compound	space group	system	functional	remark	¹⁷O isotropic hyperfine coupling constant [MHz]	uniaxial hyperfine constant b of the oxygen-17 nucleus (A∥ = a + 2b) [MHz]	¹⁷O quadrupole coupling constant [MHz]	quadrupole asymmetry parameter	integrated spin magnetization in the atom's Voronoi volume [electrons]	spin-up minus spin-down s occupation in the atom's PAW sphere [electrons]
monoclinic hafnium oxide	#14	complex of Nb on the Hf site and C on the O site, charge 0, spin 1/2, on the O site with 4 Hf at a mean 2.20 Å, about C1 symmetry, nucleus: O with 3 Hf at 2.14 to 2.24 Å and 1 Nb at 2.23 Å, 2.53 Å from the atom with the most spin	HSE06	this charge is never the stable one	-29.0	-11.0	-1.56	0.51	0.068	0.004